Calculations on the initial uptake of tetrakis(ethylmethylamido)hafnium with no inhibitor on Si(100)-(2×1):H with one H per dimer atom versus amorphous SiO2 with 4.1 OH nm⁻² (precursor gas at 10 Pa) with transition-state theory on r2SCAN+rVV10 (no better than guessing on published processes) (remark: this method missed its lab check on sticking probabilities; first steps on ideal surfaces, not a film's selectivity; one patch of a glass that a learned potential made; the slab has a lower form; this approach missed its lab check on selectivity; uptake on SiO2 may be too high) yield a log10 of the ratio of the uptake rate on H-terminated Si to that on SiO2 at 150 °C of -6.4, a log10 of the ratio of the uptake rate on H-terminated Si to that on SiO2 at 250 °C of -6.8 and a log10 of the ratio of the uptake rate on H-terminated Si to that on SiO2 at 350 °C of -7.1.